Computed values

[r²SCAN] Pd7Sb [Fm-3m]: calculated band gap E_g = 0.00 eV
[HSEsol] Ba2CdBr6 [P-31m, No. 162]: calculated band gap E_g = 4.20 eV